formula, system, method, remark, result
a 3-atom Ti cluster on β-Si3N4(10-10) with 4.5 NH2 and 4.5 NH per nm², "lowest form found, unreacted with the surface", rev-vdW-DF2, the same calculation in r2SCAN+rVV10 missed its lab check; may include a change of the surface itself; rests on an intact structure that is metastable against reacting with the surface; the flat form isn't level, "E_b/n relative to isolated adatoms (positive = attractive) 1.50 eV; binding energy of one atom to the rest of the adsorbed cluster, relative to an isolated adatom (positive if bound) 2.78 eV; energy per atom above the bulk-metal reference 2.23 eV; mean adsorption energy per atom relative to free atoms (positive = exothermic) 3.16 eV"
Pt_4 on clean rutile TiO₂(110), "lowest-energy structure found, unreacted with the surface", r²SCAN+rVV10, this method missed its lab check; depends on the slab's thickness, "E_b/n relative to isolated adatoms (positive = attractive) 1.56 eV; binding energy of one atom to the rest of the adsorbed cluster, relative to an isolated adatom (positive if bound) 2.26 eV; energy per atom above the bulk-metal reference 1.97 eV; mean adsorption energy per atom relative to free atoms (positive = exothermic) 4.13 eV; reaction energy for dissociation into adsorbed fragments of 2 and 2 atoms 2.79 eV"
"3-atom Co nanocluster on the clean surface of hexagonal La₂O₃, (0001) orientation", "lowest-energy structure found, unreacted with the surface", rev-vdW-DF2, the same calculation in r2SCAN+rVV10 missed its lab check, "E_b/n relative to isolated adatoms (positive = attractive) 1.61 eV; binding energy of one atom to the rest of the adsorbed cluster, relative to an isolated adatom (positive if bound) 2.61 eV; energy per atom above the bulk-metal reference 2.06 eV; mean adsorption energy per atom relative to free atoms (positive = exothermic) 3.11 eV"
Nb4/Ir(111), "lowest-energy structure found, unreacted with the surface", r²SCAN+rVV10, this method missed its lab check, "E_b/n relative to isolated adatoms (positive = attractive) -0.36 eV; binding energy of one atom to the rest of the adsorbed cluster, relative to an isolated adatom (positive if bound) -0.38 eV; energy per atom above the bulk-metal reference 0.04 eV; mean adsorption energy per atom relative to free atoms (positive = exothermic) 6.72 eV; reaction energy for dissociation into adsorbed fragments of 2 and 2 atoms -0.38 eV"
a 5-atom Bi cluster on bare ZrN(100), "lowest form found, unreacted with the surface", RPBE, the same calculation in r2SCAN+rVV10 missed its lab check; the flat form isn't level, E_b/n relative to isolated adatoms (positive = attractive) 0.13 eV; mean adsorption energy per atom relative to free atoms (positive = exothermic) 2.32 eV; reaction energy for dissociation into adsorbed fragments of 3 and 2 atoms 0.22 eV
Sn5 supported on 4H-SiC(0001) with one H bonded to every surface Si atom, "lowest-energy structure found, unreacted with the surface", r²SCAN+rVV10, this method missed its lab check, "E_b/n relative to isolated adatoms (positive = attractive) 2.06 eV; binding energy of one atom to the rest of the adsorbed cluster, relative to an isolated adatom (positive if bound) 2.72 eV; mean adsorption energy per atom relative to free atoms (positive = exothermic) 2.57 eV; reaction energy for dissociation into adsorbed fragments of 3 and 2 atoms 4.04 eV"
clean RuO₂(110) surface with an adsorbed Al_2 cluster, "lowest-energy structure found, unreacted with the surface", DFT (PBEsol), the same calculation in r2SCAN+rVV10 missed its lab check; rests on an intact structure that is metastable against reacting with the surface; the slab's magnetism may be an artefact, "E_b/n relative to isolated adatoms (positive = attractive) 0.55 eV; binding energy of one atom to the rest of the adsorbed cluster, relative to an isolated adatom (positive if bound) 1.10 eV; energy per atom above the bulk-metal reference -1.30 eV; mean adsorption energy per atom relative to free atoms (positive = exothermic) 5.11 eV"
In3/Rh(111), "lowest-energy structure found, unreacted with the surface", DFT (PBEsol), the same calculation in r2SCAN+rVV10 missed its lab check, "E_b/n relative to isolated adatoms (positive = attractive) 0.07 eV; binding energy of one atom to the rest of the adsorbed cluster, relative to an isolated adatom (positive if bound) 0.14 eV; mean adsorption energy per atom relative to free atoms (positive = exothermic) 3.77 eV"
a 5-atom Zn cluster on monolayer WS2, "lowest form found, unreacted with the surface", r²SCAN+rVV10, "this method missed its lab check; a larger cell may hold a lower, longer shape", "E_b/n relative to isolated adatoms (positive = attractive) 0.34 eV; binding energy of one atom to the rest of the adsorbed cluster, relative to an isolated adatom (positive if bound) 0.39 eV; energy per atom above the bulk-metal reference 1.18 eV; mean adsorption energy per atom relative to free atoms (positive = exothermic) 0.51 eV; reaction energy for dissociation into adsorbed fragments of 3 and 2 atoms 0.71 eV"
4-atom In nanocluster on the (101) face of α-cristobalite SiO₂ carrying 2.4 Me3SiO groups/nm² and 2.4 OH groups/nm², "lowest-energy structure found, unreacted with the surface", r²SCAN+rVV10, this method missed its lab check; an atom lies within the surface; may include a change of the surface itself; includes the cost of raising sunken adatoms to the surface, "E_b/n relative to isolated adatoms (positive = attractive) 0.78 eV; binding energy of one atom to the rest of the adsorbed cluster, relative to an isolated adatom (positive if bound) 1.31 eV"
Bi4 cluster on freestanding monolayer MoS₂ with one in 16 top S atoms missing, "lowest-energy structure found, unreacted with the surface", r²SCAN+rVV10, this method missed its lab check; each separated part has a vacancy of its own, "E_b/n relative to isolated adatoms (positive = attractive) -0.66 eV; binding energy of one atom to the rest of the adsorbed cluster, relative to an isolated adatom (positive if bound) 0.03 eV; reaction energy for dissociation into adsorbed fragments of 2 and 2 atoms 1.34 eV"
"a 2-atom Ru cluster on fluorinated α-Al2O3(0001), with 15.3 bridging F per nm²", "lowest form found, unreacted with the surface", HSE06+D3(BJ)//r²SCAN+rVV10, the same calculation in r2SCAN+rVV10 missed its lab check, "E_b/n relative to isolated adatoms (positive = attractive) 0.91 eV; binding energy of one atom to the rest of the adsorbed cluster, relative to an isolated adatom (positive if bound) 1.82 eV; mean adsorption energy per atom relative to free atoms (positive = exothermic) 1.22 eV"
Sb_6 cluster on the clean wurtzite ZnO(101̄0) surface, "lowest-energy structure found, unreacted with the surface", rev-vdW-DF2, "the same calculation in r2SCAN+rVV10 missed its lab check; a larger cell may hold a lower, longer shape; the flat form isn't level", "E_b/n relative to isolated adatoms (positive = attractive) 1.01 eV; binding energy of one atom to the rest of the adsorbed cluster, relative to an isolated adatom (positive if bound) 1.59 eV; mean adsorption energy per atom relative to free atoms (positive = exothermic) 2.92 eV; reaction energy for dissociation into adsorbed fragments of 4 and 2 atoms 0.55 eV; reaction energy for dissociation into adsorbed fragments of 3 and 3 atoms 1.04 eV"
2-atom Re cluster on bare W-terminated WC(0001), "lowest-energy structure found, unreacted with the surface", DFT (PBEsol), the same calculation in r2SCAN+rVV10 missed its lab check, "E_b/n relative to isolated adatoms (positive = attractive) 0.00 eV; binding energy of one atom to the rest of the adsorbed cluster, relative to an isolated adatom (positive if bound) -0.01 eV; energy per atom above the bulk-metal reference 1.72 eV; mean adsorption energy per atom relative to free atoms (positive = exothermic) 7.07 eV"
Mo_5 on unpassivated Si(100) p(2×2) (buckled-dimer reconstruction), "lowest-energy structure found, unreacted with the surface", rev-vdW-DF2, the same calculation in r2SCAN+rVV10 missed its lab check; an atom lies within the surface; the intact adatom is only metastable; rests on an intact structure that is metastable against reacting with the surface; a cluster reacted with the surface in this method; the flat form isn't level, E_b/n relative to isolated adatoms (positive = attractive) 0.49 eV
a 3-atom Sn cluster on bare GaAs(110), "lowest form found, unreacted with the surface", DFT (PBEsol), the same calculation in r2SCAN+rVV10 missed its lab check; the flat form isn't level, "E_b/n relative to isolated adatoms (positive = attractive) 0.24 eV; binding energy of one atom to the rest of the adsorbed cluster, relative to an isolated adatom (positive if bound) 0.38 eV"
cluster of 4 In atoms on Mo(110) precovered with 0.5 ML of O at threefold sites in a (2×1) pattern, "lowest-energy structure found, unreacted with the surface", r²SCAN+rVV10, this method missed its lab check, "E_b/n relative to isolated adatoms (positive = attractive) 0.09 eV; binding energy of one atom to the rest of the adsorbed cluster, relative to an isolated adatom (positive if bound) 0.02 eV; mean adsorption energy per atom relative to free atoms (positive = exothermic) 2.83 eV; reaction energy for dissociation into adsorbed fragments of 2 and 2 atoms 0.01 eV"
"a 6-atom Sb cluster on TiN(111), with a full layer of F in the places of the next N", "lowest form found, unreacted with the surface", RPBE, the same calculation in r2SCAN+rVV10 missed its lab check; rests on an intact structure that is metastable against reacting with the surface; an idealized termination, "E_b/n relative to isolated adatoms (positive = attractive) 2.05 eV; binding energy of one atom to the rest of the adsorbed cluster, relative to an isolated adatom (positive if bound) 2.46 eV"
Sb_2 cluster on bare TaN(100) with a distorted cubic structure of the substrate, "lowest-energy structure found, unreacted with the surface", RPBE, "the same calculation in r2SCAN+rVV10 missed its lab check; a soft, vacancy-free slab, unlike the real crystal", "E_b/n relative to isolated adatoms (positive = attractive) 0.37 eV; binding energy of one atom to the rest of the adsorbed cluster, relative to an isolated adatom (positive if bound) 0.74 eV"
Sn_5 cluster on monolayer MoSe₂, "lowest-energy structure found, unreacted with the surface", r²SCAN+rVV10, this method missed its lab check, "E_b/n relative to isolated adatoms (positive = attractive) 1.53 eV; binding energy of one atom to the rest of the adsorbed cluster, relative to an isolated adatom (positive if bound) 2.08 eV; mean adsorption energy per atom relative to free atoms (positive = exothermic) 2.65 eV; reaction energy for dissociation into adsorbed fragments of 3 and 2 atoms 2.65 eV"
a 4-atom Mo cluster on bare monoclinic WO3(001), "lowest form found, unreacted with the surface", HSE06+D3(BJ)//r²SCAN+rVV10, the same calculation in r2SCAN+rVV10 missed its lab check; an atom lies within the surface; rests on an intact structure that is metastable against reacting with the surface, E_b/n relative to isolated adatoms (positive = attractive) -0.08 eV
a 2-atom Re cluster on bare RuAl(110), "lowest form found, unreacted with the surface", r²SCAN+rVV10, this method missed its lab check; the program warned about an electronic state; the slab's magnetism may be an artefact, "E_b/n relative to isolated adatoms (positive = attractive) 0.37 eV; binding energy of one atom to the rest of the adsorbed cluster, relative to an isolated adatom (positive if bound) 0.73 eV; energy per atom above the bulk-metal reference 1.96 eV; mean adsorption energy per atom relative to free atoms (positive = exothermic) 6.00 eV"
"a 4-atom Pd cluster on hydroxylated monoclinic HfO2(-111), with 2.3 terminal OH and 2.3 bridging OH per nm²", "lowest form found, unreacted with the surface", HSE06+D3(BJ)//r²SCAN+rVV10, the same calculation in r2SCAN+rVV10 missed its lab check; may include a change of the surface itself, E_b/n relative to isolated adatoms (positive = attractive) 0.06 eV; mean adsorption energy per atom relative to free atoms (positive = exothermic) 2.23 eV; reaction energy for dissociation into adsorbed fragments of 2 and 2 atoms 0.92 eV
clean GaN(101̄0) surface with an adsorbed Mg_4 cluster, "lowest-energy structure found, unreacted with the surface", rev-vdW-DF2, the same calculation in r2SCAN+rVV10 missed its lab check; the intact adatom is only metastable, E_b/n relative to isolated adatoms (positive = attractive) -0.02 eV